First-principles data

Task: estimate the DFT-HSE06 result for the (110) surface of Cu2ZnGeSe4 (I-4) (ending in CuGeSe2 over CuZnSe2, from the bulk band edges).
Answer: electron affinity (EA) 4.28 eV

Q: What does r2SCAN+rVV10 give for InSbS (C2/m)?
A: The ΔH$_f$ is -0.43 eV atom⁻¹.

Q: What does DFT-r2SCAN give for Cu$_5$Cr$_2$O$_{10}$ (100) (P-1) (Cu termination above O)?
A: The local moment on the copper atoms nearest the surface is 0.29 μB.

Task: estimate the r2SCAN+rVV10 result for a random alloy of CuIn0.75Al0.25Te2 (I-42d).
Answer: ⟨d$_{NN}$(In–Te)⟩ 2.81 angstrom and ⟨d$_{NN}$(Al–Te)⟩ 2.65 angstrom

Q: What does r2SCAN+rVV10 give for V$_2$Se (P4/nmm)?
A: The volume per atom is 15.9 Å³ per atom.

Task: estimate the r2SCAN with HSE06 band edges result for In on Sn's site in Nb2NiRuSn2 (I-42d).
Answer: acceptor level (0/−) above E$_v$ 0.01 eV and acceptor level (0/−) below E$_c$ 0.56 eV

Q: What does r2SCAN+rVV10 with HSE06 band edges give for the H$_\text{i}$ defect in CdInAsS (R3m)?
A: The donor level (+/0) above E$_v$ is 0.91 eV and the donor level (+/0) below E$_c$ is 0.01 eV.

Q: What does DFT-r2SCAN give for a random alloy of Ni0.25Pt0.75Si (Pnma)?
A: The volume per atom is 14.3 Å³ per atom.